Crystal  Symmetry  System  Theory  Remark  Result
TlI-type SnS  -  +2% biaxial strain in the (001) plane  DFT-r2SCAN  -  energy relative to the unstrained cell 3.189 meV/atom; mean in-plane stress, positive in tension 1.035 GPa
Ta2Rh2In  I4/mmm  -  r2SCAN+D3(BJ)-ATM  -  calculated band gap 0.0 eV
rhombohedral CsNa$_{2}$As  R3m, No. 160  -  LDA (VWN)  -  calculated band gap 0.0 eV
K3Ag2AuAs2  P1  -  DFT-PBEsol  -  energy of formation -0.4 eV/atom
rhombohedral BeHg$_{3}$S$_{2}$Te$_{2}$  R3m, No. 160  -  DFT-PBEsol  -  energy of formation -0.2 eV/atom
C4H9NO4Se  Pc  +1.6% biaxial strain in the (001) plane  r2SCAN+D3(BJ)  -  hole mass (harmonic mean over directions) 2.434 m_e; energy relative to the unstrained cell 0.338 meV/atom; mean in-plane stress, positive in tension 0.322 GPa
SnGe3Se2Te2  R3m  -  r2SCAN+rVV10  -  energy of formation -0.2 eV/atom
tetragonal Sn$_{2}$CdS$_{3}$  I4/mmm, No. 139  -  r2SCAN+rVV10  -  lowest optical phonon at the zone centre (negative if imaginary) -68.24 cm⁻¹
orthorhombic BaSiBi$_{2}$  Cmcm, No. 63  -  DFT-HSE06  doubtful: it includes the strain energy of another functional's geometry  energy of formation -0.2 eV/atom
monoclinic MgBeSnPbAs$_{4}$  C2, No. 5  I-4 order  PBEsol+D3(BJ)  -  calculated band gap 0.2 eV
tetragonal SnGe$_{3}$SSe$_{3}$  I4mm, No. 107  -  DFT-r2SCAN  -  onset of strong absorption (10 per μm) 0.949 eV; reflectance at 589 nm 60.34 %; refractive index at 589 nm 5.210; extinction coefficient at 589 nm 3.739; refractive index at 193 nm 1.177; extinction coefficient at 193 nm 1.928
CoNi3Se4  P-43m  -  DFT-PBEsol  -  net moment 0.2 μB/atom